Calculated properties

At the r2SCAN meta-GGA level, AlIr₂Sc in No. 225 shows an E_form of -1.09 eV per atom. According to r2SCAN meta-GGA, Y₄P₃Se in No. 139 has an E_form of -1.98 eV per atom. According to HSE06 hybrid DFT, GaMgAgSe₃ in No. 21 has an E_form of -0.84 eV per atom. According to r²SCAN+U, Na₅Mn₂C₂O₁₄P₂ in No. 2 has an E_form of -2.22 eV per atom.